| Crystal | Case | Method | Remark | Core-level In 3d binding-energy shift (relative to its element's mean in the defect-free film) [eV] |
|---|---|---|---|---|
| a-InGaZnO4 model prepared by cooling at 3 K/ps | In atom (neighbours O at 2.13, 2.15, 2.17, 2.25 and 2.38 Å; H at 1.92 Å; nearest metal Ga at 3.14 Å; 1.92 Å from the defect) at an O vacancy holding two H (charge +2; as one H on metal and a hydroxyl; the missing O was bonded to 3 In and 1 Zn; nearest metals In at 2.1 Å, In at 2.1 Å, In at 2.6 Å, Zn at 2.7 Å and Ga at 3.2 Å) | HSE06 ΔSCF on r2SCAN geometries | not checked against measurements; a learned potential made the glass; without the cell's charged background, about 0.2 eV higher per unit of positive charge | 0.15 |